Calculated properties

When the gas-phase abstraction InF3 + CH3 → InF2 + CH3F is calculated with r2SCAN-D4//ωB97X-D3(BJ), the ΔH of reaction at 298 K is -31.2 kJ/mol. We ran r2SCAN-D4//PBE0-D3(BJ) on the gas-phase reaction Ga(NEt2) → GaH + EtN=CHMe (remark: not checked against measurements) and found that its enthalpy change of the reaction at 298 K is 164.8 kJ/mol. When the gas-phase reaction Si(vinyl)4 → SiH(vinyl)3 + C2H2 is calculated with CCSD(T)//PBE0-D3(BJ) (remark: not checked against measurements), the enthalpy change of the reaction at 298 K is 175.7 kJ/mol. When the gas-phase reaction TeH(SMe) → Te + MeSH is calculated with r2SCAN-D4//PBE0-D3(BJ) (remark: not checked against measurements; spin-orbit coupling is treated only roughly), the enthalpy change of the reaction at 298 K is 124.6 kJ/mol. When the gas-phase reaction AlCl → Al + Cl is calculated with ωB97M-V//PBE0-D3(BJ) (remark: not checked against measurements), the molar reaction enthalpy at 298 K is 516.8 kJ/mol. We ran ωB97M(2)//PBE0-D3(BJ) on the gas-phase reaction AlH2(dmap) → AlH(dmap) + H (dmap: 1-dimethylamino-2-propoxide) (remark: not checked against measurements) and found that its molar reaction enthalpy at 298 K is 373.3 kJ/mol. We ran PW6B95-D3(BJ)//ωB97X-D3(BJ) on the gas-phase ligand-exchange pathway from SiH3N(CH3)2 + Zn(C2H5)2 to SiH2(CH2CH3)(N(CH3)2) + ZnH(C2H5) (remark: not checked against measurements) and found that its ΔH of reaction at 298 K is -28.9 kJ/mol. We ran CCSD(T)//PBE0-D3(BJ) on the gas-phase reaction SiMe3(OMe) + H2O → SiMe2(OH)(OMe) + CH4 and found that its enthalpy change of the reaction at 298 K is -114.7 kJ/mol. We ran ωB97M(2)//PBE0-D3(BJ) on the gas-phase reaction N2H4 → NHNH + H2 (remark: not checked against measurements) and found that its molar reaction enthalpy at 298 K is 109.1 kJ/mol. We ran ωB97M-V//PBE0-D3(BJ) on the gas-phase reaction Al(OMe)3 + NH3 → Al(NH2)(OMe)2 + MeOH (remark: not checked against measurements) and found that its enthalpy change of the reaction at 298 K is 41.8 kJ/mol, its ΔG (298 K, 1 bar) is 34 kJ/mol, its ΔG (500 K, 1 bar) is 27 kJ/mol and its ΔG (700 K, 1 bar) is 19 kJ/mol. When the ligand-exchange pathway from NbBr5 + SiH2Cl2 to NbBr4Cl + SiH2BrCl in the gas phase is calculated with r2SCAN-D4//ωB97X-D3(BJ) (remark: not checked against measurements), the ΔH of reaction at 298 K is 4.3 kJ/mol. When the gas-phase reaction Al(CH3CH(CH3)O)(CH3)2 + SiH(OSiH3)3 → Al(Si(OSiH3)3)(CH3CH(CH3)O)(CH3) + CH4 (second reactant: a molecular model of a hydride; surface modeled: silica) is calculated with PBE0-D3(BJ)//ωB97X-D3(BJ) (remark: not checked against measurements), the ΔH of reaction at 298 K is -4.1 kJ/mol. When the gas-phase reaction Y(NMe2)3 + H2O → Y(NMe2)2(OH) + HNMe2 is calculated with CCSD(T)//PBE0-D3(BJ) (remark: not checked against measurements), the enthalpy change of the reaction at 298 K is -73.2 kJ/mol. When the gas-phase insertion SiH2I2 + SiH2 → SiH3SiHI2 is calculated with r2SCAN-D4//ωB97X-D3(BJ), the ΔH of reaction at 298 K is -258.7 kJ/mol. We ran ωB97M-V//ωB97X-D3(BJ) on the formation of IrH(OH)Cl(CO)3 from IrCl(CO)3 and H2O by gas-phase oxidative addition (remark: this method missed its lab check on transition metals' reaction enthalpies) and found that its ΔH of reaction at 298 K is 48.9 kJ/mol, its reaction free energy ΔG at 100 °C and 1 bar is 106.0 kJ/mol, its reaction free energy ΔG at 200 °C and 1 bar is 121.4 kJ/mol, its reaction free energy ΔG at 300 °C and 1 bar is 136.6 kJ/mol and its reaction free energy ΔG at 400 °C and 1 bar is 151.7 kJ/mol. When the gas-phase reaction Co(iPr-amd)2 → Co(iPr-amd)(CH3) + CH3CH(CH3)NCNCH(CH3)CH3 (iPr-amd: N,N'-diisopropylacetamidinate) is calculated with r2SCAN+rVV10//PBE0-D3(BJ) (remark: not checked against measurements), the molar reaction enthalpy at 298 K is 235.0 kJ/mol.